Task: estimate the r2SCAN+rVV10 result for Al2 Ni1 Pd3 Zr2 (P3m1, no. 156).
Answer: density of states within about 0.2 eV of the Fermi level 0.597 states/eV per atom

Q: What does DFT-PBEsol give for Al1 Cu1 Lu1 (P-62m, no. 189) (remark: doubtful)?
A: The density of states within about 0.2 eV of the Fermi level is 0.447 states/eV per atom.

Task: estimate the DFT-r2SCAN result for a (1 0 1)-oriented surface of K1 P2 Rh2 (I4/mmm, no. 139) (t_film = 11.1 Å).
Answer: density of states within about 0.2 eV of the Fermi level 0.457 states/eV per atom

Q: What does DFT-HSE06 give for Ag2 Cu7 (P-31m, no. 162)?
A: The density of states within about 0.2 eV of the Fermi level is 0.217 states/eV per atom.

Task: estimate the N12 result for a (0 0 1)-oriented surface of Cu1 Nb2 (P4/nmm, no. 129) (t_film = 9.0 Å).
Answer: density of states within about 0.2 eV of the Fermi level 1.110 states/eV per atom

Task: estimate the DFT-HSE06 result for a (1 0 1)-oriented surface of Cr1 Ti2 (I4/mmm, no. 139) (t_film = 5.8 Å).
Answer: density of states within about 0.2 eV of the Fermi level 0.668 states/eV per atom

Q: What does DFT-HSE06 give for a (0 0 1)-oriented surface of Rh1 Ta1 (P2/m, no. 10) (t_film = 11.3 Å)?
A: The density of states within about 0.2 eV of the Fermi level is 0.531 states/eV per atom.

Q: What does r2SCAN+SOC give for a (1 0 0)-oriented surface of Ag5 Pt7 (P2/m, no. 10) (t_film = 17.8 Å)?
A: The density of states within about 0.2 eV of the Fermi level is 0.827 states/eV per atom.

Task: estimate the DFT-r2SCAN result for a (0 1 0)-oriented surface of Ge3 Ti2 Zn1 (Amm2, no. 38) (t_film = 5.5 Å) (remark: doubtful: the cells may differ in a second way, such as a distortion that only some of them made, so their differences needn't come from the stated change).
Answer: density of states within about 0.2 eV of the Fermi level 0.930 states/eV per atom

Q: What does r2SCAN+rVV10 give for a (0 0 1)-oriented surface of Ge1 Sc1 Zr1 (P4/nmm, no. 129) (t_film = 7.5 Å)?
A: The density of states within about 0.2 eV of the Fermi level is 0.504 states/eV per atom.

Task: estimate the DFT-PBEsol result for Pt1 Sb1 Se1 (Pmn2_1, no. 31).
Answer: density of states within about 0.2 eV of the Fermi level 0.500 states/eV per atom, shear modulus (Hill average) 32.10 GPa, Young's modulus (Hill average) 88.00 GPa, Poisson's ratio (Hill average) 0.370, longitudinal speed of sound in a polycrystal 3.967 km/s and transverse speed of sound in a polycrystal 1.799 km/s

Task: estimate the v2-sregTM result for a (10-10)-oriented surface of hexagonal zirconium monoxide (P-62m, no. 189) (t_film = 7.6 Å).
Answer: density of states within about 0.2 eV of the Fermi level 0.581 states/eV per atom

Q: What does DFT-PBEsol give for a (10-10)-oriented surface of Mn5 Rh1 (P-62m, no. 189) (t_film = 3.8 Å) (remark: doubtful: the cells may differ in a second way, such as a distortion that only some of them made, so their differences needn't come from the stated change)?
A: The density of states within about 0.2 eV of the Fermi level is 1.030 states/eV per atom, the spin polarisation near the Fermi level is 36.71 % and the largest spin moment on one atom is 3.889 μB.

Task: estimate the DFT-PBEsol result for a (110) film of WRh (about 8 Å thick ({100} on the underlying cubic axes), with Co for the outermost Rh).
Answer: density of states within about 0.2 eV of the Fermi level 1.147 states/eV per atom, spin polarisation near the Fermi level -20.90 % and largest spin moment on one atom 0.738 μB

Q: What does r2SCAN+rVV10 give for a (1 0 0)-oriented surface of Co2 Cu5 (Immm, no. 71) (t_film = 3.7 Å)?
A: The density of states within about 0.2 eV of the Fermi level is 0.413 states/eV per atom and the largest spin moment on one atom is 2.041 μB.

Q: What does DFT-PBEsol give for the (010) surface of TiV3 (Cmcm) (8.6 Å film)?
A: The density of states within about 0.2 eV of the Fermi level is 1.631 states/eV per atom.